DFT results

At the r2SCAN+U level, the (310) surface of NiMnV4O12 [C2] shows a surface energy of 0.6 J m⁻².

At the r2SCAN+rVV10 level, a (112)-oriented surface of tetragonal Ba5Bi5In4 [P4nc] shows a surface energy of 0.6 J m⁻².

According to DFT-r2SCAN, a (001)-oriented surface of orthorhombic Ca3CuPd2 [Pnma] has a surface energy of 0.8 J m⁻².

At the DFT-r2SCAN level, a (0001)-oriented surface of trigonal Ti2W [P-3m1] shows a surface energy of 2.2 J m⁻².

According to DFT-r2SCAN, a (10-10)-oriented surface of hexagonal Dy2Ir3Mn [P63/mmc] has a surface energy of 2.0 J m⁻².

According to DFT-r2SCAN, the (001) surface of PtSi29N40 [P1] (remark: may be polar) has a surface energy of 2.4 J m⁻².

According to DFT-r2SCAN, a (010)-oriented surface of monoclinic S2TeZn3 [Cc] has a surface energy of 0.4 J m⁻².

At the DFT-r2SCAN level, a (31-3)-oriented surface of monoclinic AlIn3N4 [Cm] shows a surface energy of 1.6 J m⁻².

At the DFT-r2SCAN level, a (0001)-oriented surface of trigonal BiO6Ru2 [P-31m] (remark: may be polar) shows a surface energy of 0.9 J m⁻².

At the DFT-r2SCAN level, a (110)-oriented surface of monoclinic Al18Mn8Ni9Ti [C2/m] shows a surface energy of 2.0 J m⁻².

According to DFT-r2SCAN, a (101)-oriented surface of orthorhombic CaSnSr [Pnma] has a surface energy of 0.7 J m⁻².

According to DFT-r2SCAN, a (001)-oriented surface of 6-manganese tetraphosphide [P-1] (another cut, no spin) has a surface energy of 1.1 J m⁻².

At the DFT-r2SCAN level, a (011)-oriented surface of orthorhombic Ge4Rh3 [Pnma] shows a surface energy of 1.2 J m⁻².

At the DFT-r2SCAN level, a (11-1)-oriented surface of triclinic Ba9Nb10O30 [P-1] shows a surface energy of 1.3 J m⁻².

According to DFT-r2SCAN, a (11-3)-oriented surface of double perovskite AlCa2O6Ta has a surface energy of 1.6 J m⁻².

According to r2SCAN+U, a (001)-oriented surface of triclinic F11Li4Mn3O [P1] (remark: may be polar) has a surface energy of 0.4 J m⁻².